{"compound": "cadmium(II) iodide", "system": "atomically thin sheet", "method": "PBE+D3", "mean in-plane Young's modulus of the sheet [N/m]": 26.05}
{"compound": "platinum ditelluride", "system": "atomically thin sheet", "method": "PET-OMAD-S+D3(BJ) (machine-learned potential)", "mean in-plane Young's modulus of the sheet [N/m]": 39.77}
{"compound": "AsSbSe2Te", "system": "atomically thin sheet", "method": "DFT-PBE", "mean in-plane Young's modulus of the sheet [N/m]": 57.79}
{"compound": "GST124", "system": "atomically thin sheet", "method": "DFT-PBEsol", "mean in-plane Young's modulus of the sheet [N/m]": 86.83}